With DD-PBE0, we obtain for the N_O defect in a-In-Zn-O (In/Zn = 2/1) (at an O site originally bonded to In at 2.05 Å, In at 2.10 Å, In at 2.20 Å, In at 2.34 Å) (remark: a learned potential made the glass; not checked against measurements, and a related check on crystals missed; a single hole may be bound too weakly; one site in one model) a correlation energy U of -0.36 eV.

Calculations on the reaction Ru(chd)(CO)2* + H2 → Ru(chd)(CO)(H2)* + CO (with the co-reactant's H-H bond parted) on amorphous Si3N4 with 4.3 NH2 and 4.3 NH per nm², carrying the product of Ru(chd)(CO)3 → Ru(chd)(CO)2* + CO (1.16 nm² cell) with optB88-vdW//r²SCAN+rVV10 (remark: not checked against measurements; a lower path may exist; its edge-sharing tetrahedra may be unusually reactive; one patch of a glass that a learned potential made; the slab has a lower form) yield a transition-state energy relative to the adsorbed state of 1.83 eV and a ΔETS (vs. separated reactants) of 1.62 eV.

Calculations on tetragonal ZrO2:In,Ta (P42/nmc, 6.25% In and 6.25% Ta relative to all cations) (stress-free, one quasi-random Zr28In2Ta2O64 cell) with HSE06 (remark: not checked against measurements) yield a calculated energy gap (counting any defect levels) of 5.5 eV.

Calculations on the reaction MoO2Cl2 → MoCl* + O* + O* + Cl* (in which further bonds part too) on clean W(110) (1.13 nm² cell, gas at 10 Pa) with transition-state theory on optB88-vdW//r²SCAN+rVV10 (remark: r2SCAN+rVV10 missed its lab check on sticking probabilities; a higher saddle may lie on the way; a lower path may exist; other bonds change too; the adsorbed molecule has a nearly broken bond; with estimated vibrations) yield a log₁₀ of the net reaction rate per surface site (s⁻¹) at 150 °C, side reactions ignored of 4.3, a log₁₀ of the net reaction rate per surface site (s⁻¹) at 250 °C, side reactions ignored of 4.2, a log₁₀ of the net reaction rate per surface site (s⁻¹) at 350 °C, side reactions ignored of 4.2 and a log₁₀ of the net reaction rate per surface site (s⁻¹) at 450 °C, side reactions ignored of 4.1.

With r²SCAN on r²SCAN+rVV10 geometries, we obtain for a surface Mo atom (bonded to 10 Mo, and to N and Ta of the adsorbate; 0.2 Å above the adsorbate-free surface's top heavy atom) beside the adsorbed product of the step Ta(NMe2)5 → Ta(NMe2)4* + NMe2* on bare Mo(110) (coverage 0.89 per nm²) (remark: the product may have lower forms) a net Bader charge of the molybdenum atom in the ground state of 0.15 e and a Mo Bader charge (core-hole state, incl. hole charge) of -0.30 e.

With HSE06 (partly with r²SCAN force constants) + T-matrix and Boltzmann transport, we obtain for a vacancy on the Ga sublattice of beta-Ga2O3 [C2/m, no. 12] (tetrahedral Ga site, charge -3, no free-carrier scattering, 1e20 defects/cm³, averaged over directions) (remark: the same calculation in r2SCAN missed its lab check on dopants that give free carriers; the defect's scattering is probably a little low; the change in the bonds probably reaches beyond the atoms calculated; probably a little high, from the phonon mesh; a lower structure may have been missed; this charge state may not be the stable one) a suppression of the phonon thermal conductivity at 300 K of 27 % and an additional thermal resistivity at 300 K of 22 m K/kW.

With harmonic transition-state theory on rev-vdW-DF2, we obtain for SiHI3_ad → SiHI2_ad + I_ad on RhSi(011) (MnP-type, Si-terminated, axes b < a < c) (remark: this method missed its lab check on barriers; no saddle was found on the path) a log10 of the site-normalized backward rate constant in s⁻¹ at unit coverages, 300 °C of -2.4 and a log10 of the reactive sticking coefficient at 300 °C of 0.0.

Calculations on NiAs-type RhBi [P63/mmc] (r2SCAN structure) with HSE06 + Boltzmann transport with a constant relaxation time (remark: the same calculation in r2SCAN missed its lab check on Hall coefficients for a constant mean free path; the lattice has imaginary phonons at 295 K in one or more functionals; the mean Hall coefficient's sign depends on the scattering that is assumed) yield a normal Hall coefficient at 295 K (low field along a, negative for n-type conduction) of 0.450 ×10⁻¹⁰ m³/C, a weak-field ordinary Hall constant at 295 K for a c-axis field (positive if hole-like) of 0.932 ×10⁻¹⁰ m³/C and an ordinary Hall coefficient R0 in the weak-field limit at 295 K, averaged over directions (negative for electron-like carriers) of 0.610 ×10⁻¹⁰ m³/C.

Calculations on the reaction Ti(NH2)F2* → Ti(NH)F2* + H* on N/Ti-terminated TiN(100) with optB88-vdW//rev-vdW-DF2 (remark: the same calculation in rev-vdW-DF2 missed its lab check) yield an energy barrier for the surface reaction from the adsorbed initial state of 0.97 eV.

With r²SCAN+rVV10 + spin-orbit coupling, we obtain for an adatom of Sb on free-standing monolayer antimonene (buckled honeycomb) (remark: such values missed their lab check) a (+1/0) thermodynamic transition level above the valence band edge of -0.55 eV, a (+1/0) thermodynamic transition level below the conduction band edge of 1.78 eV, a (+1/0) charge transition level relative to the vacuum level of -5.35 eV, a (0/-1) thermodynamic transition level above the valence band edge of 0.90 eV, a (0/-1) thermodynamic transition level below the conduction band edge of 0.33 eV and a (0/-1) charge transition level relative to the vacuum level of -3.90 eV.

With RPBE + dilute-defect thermodynamics, we obtain for an Al antisite on the Pd site (Al_Pd) in cubic PdAl [P213, no. 198] (remark: not checked against measurements) an Arrhenius formation energy at 300 °C at exact stoichiometry of 1.43 eV, an effective defect formation energy E_f,eff from the local Arrhenius slope of concentration at 300 °C, off-stoichiometric with 0.2 at.% excess Al of 0.00 eV and an effective defect formation energy E_f,eff from the local Arrhenius slope of concentration at 300 °C, off-stoichiometric with 0.2 at.% excess Pd of 2.87 eV.

Calculations on a freestanding [111]-oriented nanowire, 0.56 nm in diameter, of cubic RuSi [Pm-3m, no. 221] (10 atoms per repeat, as Ru5Si5, 300 K, current along the wire) with RPBE on rescaled r²SCAN geometries (remark: not checked against measurements; very sensitive to the Fermi level) yield a ballistic conductance Gb with EF shifted by -0.2 eV of 1.45 G₀, a ballistic conductance Gb with EF shifted by -0.1 eV of 1.11 G₀, a ballistic conductance Gb with EF shifted by +0.1 eV of 2.46 G₀ and a ballistic conductance Gb with EF shifted by +0.2 eV of 2.94 G₀.

Calculations on an In atom (bonded to 6 O; 3.93 Å from the defect) at an O vacancy (charge +2; the missing O was bonded to 2 In and 1 Ga; nearest metals In at 2.3 Å, In at 2.5 Å, Ga at 3.0 Å, In at 3.2 Å and Ga at 3.4 Å) in amorphous InGaZnO4 with r2SCAN (remark: such values missed their lab check, which had only other elements; a learned potential made the glass) yield a ¹¹⁵In nuclear quadrupole coupling constant (C_Q) of 185 MHz and a quadrupole asymmetry parameter η of 0.14.

Calculations on a Ti atom (bonded to 3 N at 2.06 to 2.14 Å, 1 C at 2.08 Å and 2 O at 2.14 to 2.23 Å; bonded to the added C; in the electrode's outer plane that the polarization points towards) at interstitial C (1.4 Å outside the electrode's outer plane that the polarization points towards) in a stack of TiN(111)/orthorhombic Hf0.5Zr0.5O2/TiN(111) stack with 5.6 additional O atoms per nm² with r2SCAN (remark: one small model of the interface; the oxide has a head-to-head domain wall; includes a wider rearrangement of the stack) yield a ground-state net Bader charge on the titanium atom of 1.77 e.

With B2GP-PLYP-D3(BJ)//ωB97X-D3(BJ), we obtain for the gas-phase dissociative ionization e⁻ + GaMe(iPr) → Ga(iPr)⁺ + CH3 + 2 e⁻ (remark: not checked against measurements) a thermochemical reaction threshold ΔE(0 K) of 8.42 eV.

With scalar-relativistic r²SCAN, we obtain for a two-atom system of uncharged Be and Os in free space (lowest electronic state found, positive if the Os end is positive) a dipole moment at a separation of 1 Å of -1.47 D, a dipole moment at a separation of 1.1 Å of -0.51 D, a dipole moment at a separation of 1.2 Å of 0.17 D, a dipole moment at a separation of 1.3 Å of -0.31 D, a dipole moment at a separation of 1.4 Å of 0.14 D and a dipole moment at a separation of 1.5 Å of 0.46 D.

Calculations on an unsupported (101) nanosheet comprising 7 cationic layers of orthorhombic Pca21-Hf0.5Zr0.5O2 (polar axis c, Hf and Zr in alternate planes, bare) with HSE06 on r²SCAN+rVV10 geometries (remark: this method missed its lab check; the k-mesh can miss a band edge) yield a bulk-referenced IP on the positive side of the polarization of 6.31 eV and an IP (bulk VBM, P⁻ surface) of 8.34 eV.

Calculations on the fourth transition state in the aqueous cleavage of the Si-O bond of Si(OH)2-O in the ring Si(OH)2O(SiH2O) (a cluster model of strained SiO2) by OH⁻ (3 further explicit waters, etchant at 1 mol/L, associative path; at this point: Si-O breaks) with B3LYP-D4/C-PCM yield a silicon–oxygen separation along the bond to the leaving group of 2.136 Å and a magnitude of the imaginary frequency ν‡ of 171 cm-1.

With CCSD(T)//ωB97X-D3(BJ), we obtain for the gas-phase dissociative electron attachment e⁻ + BCl(NH2) → BCl⁻ + NH2 (remark: not checked against measurements) a thermochemical reaction threshold ΔE(0 K) of 4.02 eV.

With r²SCAN+rVV10//rev-vdW-DF2, we obtain for the reaction Ti(N(CH3)2)2* + H* → Ti(N(CH3)2)* + HN(CH3)2* on Al-terminated γ-TiAl(110) (remark: this method puts whole depositions too far uphill; the energy of spin polarization is rev-vdW-DF2's; the slab's lower magnetic state isn't used) a ΔEr (each adsorbed species calculated separately) of 1.19 eV.

Calculations on tricarbonyl(1,3-cyclohexadiene)ruthenium adsorbed on bare β-Mo2N(001) (coverage 0.69 per nm², intact) with vdW-DF2 (remark: the surface is metastable, as it has a lower form; at best metastable, as a reacted form is lower in r2SCAN+rVV10) yield a minimum C-Mo distance between adsorbate C and surface Mo of 2.14 Å.

With r²SCAN+rVV10, we obtain for one Ar atom in hydrogenated amorphous silicon carbide (SiC:H) with 42% H (modelled as Si40C44H60) (at one cell's lowest site, centred 2.14 Å from the nearest atom of the undisturbed glass, closest contact Ar to H 2.22 Å) (remark: not checked against measurements; the glass is a bond-switching model) a binding energy of the dissolved species in the host (free gas as zero, negative if bound) of 0.35 eV and a zero-point energy correction to the solution energy of 0.03 eV.

Calculations on the reaction O-H* + HfI4 → O-HfI3* + HI at a full inhibitor layer of butanethiol (bound by BuSH + OH* → C4H9S* + H2O; 3.3 per nm²) on amorphous HfO2 film surface with an areal OH density of 6.7/nm² (1.19 nm² cell) with r²SCAN+rVV10 (remark: one patch of a glass that a learned potential made) yield a reacting H–I bond distance at the saddle point of 1.64 Å, a reacting Hf–O bond distance at the saddle point of 1.97 Å, a reacting O–H bond distance at the saddle point of 1.94 Å and a reacting Hf–I bond distance at the saddle point of 3.56 Å.

Calculations on the cleavage of the Sn-O bond in Sn(OH)3-OSi(OH)3 (a model cluster for Sn silicate) by aqueous HCl (3 further explicit waters, etchant at 1 mol/L, its parts already together, a path on which the metal first binds the new group) with LC-ωPBE-D3(BJ)/SMD//B3LYP-D4 (remark: this method missed its lab check; the metal has fewer neighbors than in many solids, so may react far more easily than its film; the metal may hold too few waters; ωB97M-V's barriers on metals are below measured ones; forms with a further bridge, which can be much lower, were left out) yield a ΔG‡ at 25 °C (maximum rise in G from the reactants or any prior minimum) of 50.1 kJ mol⁻¹ and a log10(k_Eyring/s⁻¹) per bond at 25 °C with 1 mol/L pre-associated etchant of 4.0.